DFT results

| Crystal | Symmetry | System | Method | Remark | Result |
|---|---|---|---|---|---|
| C10H24Cu2N4O8 | P-1 | at 0.5 GPa | HSE06+D3(BJ) | not the ground state; doubtful | hole effective mass m$_h$* harmonically averaged over directions 2.638 m₀ |
| Li$_2$RhGa | F$\bar{4}$3m | +2.4% biaxial strain in the (001) plane, other dimensions held | DFT (PBEsol) | - | DOS within ~0.2 eV of E$_F$ 0.346 states/eV per atom; average band velocity magnitude at E$_F$ 7.444 10⁵ m/s; strain energy per atom 8.608 meV atom⁻¹; average in-plane stress (tensile positive) 4.198 GPa |